Formula & Space group & Case & Theory & Remark & Result \\
\hline
Y$_{4}$GeS$_{4}$ & C2/m & (001) face & r2SCAN & - & E$_{vac}$ − E$_{F}$ 4.25 eV \\
NaDyCu$_{6}$O$_{8}$ & Pm$\bar{3}$ & - & r²SCAN+U & without LO-TO splitting & maximum zone-center phonon frequency (no LO-TO splitting) 577 cm-1 \\